At the HSE06 on r2SCAN geometries level, a Ga atom (bonded to 4 O; 2.91 Å from the defect) at an O vacancy holding two H (charge 0; as two H on metals; the missing O was bonded to 2 In and 1 Ga; nearest metals Ga at 1.9 Å, In at 2.0 Å, In at 2.5 Å, Zn at 3.1 Å and Ga at 3.4 Å) in amorphous InGaZnO4 quenched at 3 K/ps (remark: such values missed their lab check; a learned potential made the glass; the sign means little, as η is near 1) shows a quadrupole coupling C_Q of ⁷¹Ga of -25.0 MHz.